Simulation summary

K3BiV2O8 in P-3m1 by PBE+U => unit-cell parameter a 6.089 angstrom, lattice constant c 7.763 angstrom
L11 PtCu in R-3m by DFT (r2SCAN) => unit-cell parameter a 2.724 angstrom, lattice constant c 12.75 angstrom, theoretical density 15.73 g/cm3, average nearest-neighbor distance ⟨d_NN⟩ 2.644 angstrom, minimum first-shell coordination distance d_min of Cu 2.644 angstrom, longest Cu bond length in the first coordination shell 2.724 angstrom [observed: a = 2.7, c = 12.9 Å (L1_1 (rhombohedral, ordered)); PtCu (hongshiite, R-3m): density = 15.75 g/cm³]